* FeCo2 [I4/mmm], (001) surface, 21.3 Å film: EAM (force field) surface formation energy 2.00 J/m2
* gamma-TiCu [P4/nmm], (101) surface, 16.6 Å film: PBEsol (remark: doubtful: it includes the strain energy of another functional's geometry) surface formation energy 2.39 J/m2
* titanium tantalum silicide (TiTaSi4) [C2/m], (110)-oriented surface, slab thickness = 10.3 Å: PBE surface formation energy 1.66 J/m2
* Ga2NP [P3m1], (11-20)-oriented surface, slab thickness = 5.3 Å: optB88-vdW (remark: doubtful: it includes the strain energy of another functional's geometry) surface formation energy 0.75 J/m2
* Hg2Zn3SeTe4 [Imm2], (010) surface, 6.5 Å film: SevenNet-0 (machine-learned potential) surface formation energy 0.18 J/m2
* ScInAlN3 [Imm2], (010) surface, 6.7 Å film: MACE-MPA-0 (machine-learned potential) surface formation energy 0.88 J/m2
* zirconium titanium nitride (ZrTi4N5) [Immm], (001)-oriented surface, slab thickness = 15.3 Å: r2SCAN (remark: doubtful: it includes the strain energy of another functional's geometry) surface formation energy 2.85 J/m2
* CsCl-type ruthenium monosilicide, (110)-oriented surface, slab thickness = 12.4 Å: SevenNet-0 (machine-learned potential) surface formation energy 0.65 J/m2
* InGaN2 [R-3m], (10-10) surface, 3.7 Å film: LDA (remark: doubtful: it includes the strain energy of another functional's geometry) surface formation energy 1.80 J/m2
* titanium(IV) oxide(B), (110)-oriented surface, slab thickness = 10.7 Å: PBEsol surface formation energy 0.69 J/m2; vs experiment: TiO2 (rutile, P42/mnm): mean surface energy = 2.2 J/m² (calorimetry)
* indium lithium oxide (InLiO) [P4/mmm], (110)-oriented surface, slab thickness = 10.4 Å: MACE-MPA-0 (machine-learned potential) surface formation energy 0.57 J/m2
* magnesium silicon nitride [P3m1], (11-20)-oriented surface, slab thickness = 7.7 Å: PET-OMat-S+D3(BJ) (machine-learned potential) surface formation energy 1.36 J/m2